Computed values

- clean Si(111)-2×2 with adatoms, band of the symmetric Si-H stretch of SiH3 bonded to Si (one mode per cell) at the reacting site after the step Si2H6(g) → Si2H5* + H* (at an adatom and the nearest rest atom (bare Si and bare Si)), lateral cell size 1.5 nm²: GGA-PBEsol (remark: the product may have lower forms) mean bond length ⟨r⟩ of the stretching bonds 1.500 Å
- α-cristobalite SiO2(101) with 4.9 single silanols per nm², band of the Hf-N stretch of N bonded to two C and Hf (mixed with the torsion of CH3 bonded to C; the 3rd highest in wavenumber of 3 such; 2 modes per cell) at the reacting site after the step O-H* + Hf(NEtMe)4 → O-Hf(NEtMe)3* + HNEtMe, 1.6 nm² cell: rev-vdW-DF2 (remark: the product may have lower forms) mean bond length ⟨r⟩ of the stretching bonds 2.071 Å
- (2×1)-reconstructed Ge(100) surface with each dimer capped by one OH and one H and all OH on the same side of the row, band of the Ge-O stretch of OH bonded to Ge (2 modes per cell) at the reacting site before the step O-H* + Hf(NMe2)4 → O-Hf(NMe2)3* + HNMe2, lateral cell size 1.3 nm²: rev-vdW-DF2 mean bond length ⟨r⟩ of the stretching bonds 1.823 Å
- β-phase Si₃N₄ (0001) surface with areal densities of 6.0 NH₂/nm² and 6.0 NH/nm², band of the N-H stretch of weakly hydrogen-bonded NH bonded to two Si (one mode per cell) at the reacting site before the step N-H* + SiMe3Cl → N-SiMe2Cl* + CH4, lateral cell size 1.5 nm²: r2SCAN+rVV10 mean bond length ⟨r⟩ of the stretching bonds 1.021 Å, Cartesian IFC between the bonded atoms in the bond direction 38.1 eV/Å², H-bond length d(H···N) 2.24 Å
- clean Ru(0001), band of the Mo-O stretch of O bonded to Mo and Ru (one mode per cell) at the reacting site after the step MoO2Cl2 → MoOCl2* + O*, lateral cell size 1.0 nm²: GGA-PBEsol (remark: the product may have lower forms) mean bond length ⟨r⟩ of the stretching bonds 1.760 Å
- hydroxylated m-HfO₂(1̄11) with 2.3 terminal and 2.3 bridging OH groups per nm², band of the symmetric C-H stretch of CH3 bonded to C (one mode per cell) at the reacting site after the step O-H* + ZnEt2 → O-ZnEt* + C2H6, lateral cell size 1.3 nm²: r2SCAN+rVV10 (remark: the product may have lower forms) mean bond length ⟨r⟩ of the stretching bonds 1.098 Å, Cartesian IFC between the bonded atoms in the bond direction 28.5 eV/Å²
- OH/H₂O-terminated GaN(0001) (3:1 ratio, all surface Ga atoms capped), band of the Ga-O stretch of OH bonded to Ga (mixed with the torsion of OH bonded to Ga; motion of the slab's own bonds; 10 modes per cell), lateral cell size 1.0 nm²: GGA-PBEsol (remark: the slab has an unscreened polarization field) mean bond length ⟨r⟩ of the stretching bonds 1.857 Å
- adsorbate-free (0001) surface of the α polymorph of Al₂O₃, band of the symmetric Si-C stretch of CH3 bonded to Si (mixed with the motion of the slab's own bonds; one mode per cell) at the reacting site after the step SiMe3(NMe2) → SiMe3* + NMe2*, lateral cell size 1.4 nm²: rev-vdW-DF2 (remark: the product may have lower forms) mean bond length ⟨r⟩ of the stretching bonds 1.875 Å